Calculated properties

With HSE06 on r²SCAN+rVV10 geometries, we obtain for the 8-formula-unit BaTiO3 perovskite supercell with 4 La substituted for Ba and 4 Al for Ti (one quasi-random cell, stress-free) (remark: not checked against measurements) an energy relative to 0.5 perovskite BaTiO3 + 0.5 perovskite LaAlO3 of 172.6 meV per formula unit.